| Compound | Symmetry | Theory | ρ [g cm⁻³] | Energy of cohesion [eV/atom] | DOS at E_F [per eV per atom] |
|---|---|---|---|---|---|
| Al₂CaFe₂ | I4/mmm, tetragonal | DFT-r2SCAN | 3.74 | 3.64 | 0.484 |